DFT results

compound	case	functional	remark	mean ICOHP of the intact back bonds to Al before the modification (surface Al bonded to 1 F of the added atoms) [eV]	mean ICOHP of the intact back bonds to Al after the modification (surface Al bonded to 1 F of the added atoms) [eV]
F-covered Al(110) at a coverage of 26.7 F atoms/nm², starting from the clean surface	surface area of 0.90 nm² per cell	r2SCAN+rVV10	a rebuilt layer, which a real surface needn't reach; from a provisional projection	-1.65	-2.22